Simulation summary

Q: What does r2SCAN with HSE06 band edges + a polaron self-interaction correction give for a Mg atom occupying a Hf lattice site in ordered Hf0.5Zr0.5O2 (Cmmm) (remark: such peaks were too low in GaN)?
A: The luminescence band maximum for radiative capture of an electron by the defect with charge -1 is 2.88 eV.